## PdCo₆Fe [P3m1], (112̄0) surface plane, 3.8 Å thick film
PBEsol results
surface energy per unit area: 2.60 J m-2

## AgNi₂Co₃ [P6̄m2], (112̄0) surface plane, 3.8 Å thick film
PBEsol results
surface energy per unit area: 2.26 J m-2

## ordered NaCl₀.₈Br₀.₂ [C2/m], (110) surface plane, 11.4 Å thick film
LDA results
remark: doubtful: it includes the strain energy of another functional's geometry
surface energy per unit area: 0.44 J m-2

## YGe [I41/amd], (001) surface, 5.3 Å film
r2SCAN results
surface energy per unit area: 0.98 J m-2